Formula  Space group  Functional  Formation energy [eV per atom]
orthorhombic perovskite AgNbO3  Pbcm  optB86b-vdW  -2.0
Ge3Mo5  P63/mcm  GGA-PBEsol  -0.1